P-for-Ni substitution at the Σ9 (221)[1-10] STGB of CsCl-type NiAl, solute concentration at the boundary of 1 atom/0.74 nm² by r2SCAN (remark: not checked against measurements) => lowest segregation energy, referenced to a substitutional site in bulk NiAl (negative values favour segregation) -1.77 eV
P_Al at the NiAl(110)/α-quartz SiO<sub>2</sub>(0001) coincidence interface with O-terminated SiO<sub>2</sub>, most open Al site, solute density 1/1.74 nm⁻², coincidence cell 15:8, twist 30°, ε(SiO<sub>2</sub>) = 2.9%, 0.8% by r2SCAN (remark: not checked against measurements; an idealized interface, with no sites tried inside the SiO2; the partner has distorted) => energy of the segregated solute minus that of the solute on a substitutional site in bulk NiAl -1.45 eV